{"formula": "shorted capacitor of tetragonal (P42/nmc) Hf0.5Zr0.5O2 (100) between RuAl(110) electrodes", "case": "8 cation planes thick, ordered alloy, clamped to the polar phase's lattice, pseudocubic indices, fourfold axis in the plane along the polar phase's long axis, CsCl-type RuAl strained to fit the film, abrupt single-domain model, at the narrower of its two interfaces", "xc": "r²SCAN+rVV10", "remark": "not checked against measurements", "areal density of contacts from the film's Zr to the electrode's Al [per nm²]": 6.3, "shortest length of contacts from the film's Zr to the electrode's Al [Å]": 2.94, "mean length of contacts from the film's Zr to the electrode's Al [Å]": 3.09, "areal density of contacts from the film's Hf to the electrode's Al [per nm²]": 6.3, "shortest length of contacts from the film's Hf to the electrode's Al [Å]": 3.02, "mean length of contacts from the film's Hf to the electrode's Al [Å]": 3.23}